{"compound": "ZnMe2 adsorbed on α-quartz SiO2(0001) with 9.7 geminal silanols per nm²", "system": "intact molecule, surface coverage 0.70 nm^-2", "method": "rev-vdW-DF2//r²SCAN+rVV10", "remark": "the same calculation in r2SCAN+rVV10 missed its lab check", "adsorption energy (negative if bound) [eV]": -0.30}